Simulation summary

compound  space group  case  theory  remark  result
NASICON-type Ti$_{4}$CaP$_{6}$O$_{24}$  -  uniaxial strain ∥ [0001]: +1.5%  PW91  doubtful  m$_{h}$* (harmonic average over directions) 5.657 m0
Ge$_{2}$Si  I-4m2  ε$_{biax}$ = +2% in the (001) plane, all other strains zero  DFT-PBEsol  -  calculated smallest direct gap 0.286 eV